Computed values

compound & space group & system & method & lowest zone-center optical phonon frequency (negative if imaginary) [cm-1] \\
\hline
InGa₂S₂ & R3m & - & PET-OMat-S (machine-learned potential) & 48.53 \\
Ag₂ZrCl₆ & R-3 & (0001) in-plane biaxial strain of -2% & PET-MAD-S 1.6+D3(BJ) (machine-learned potential) & 37.29 \\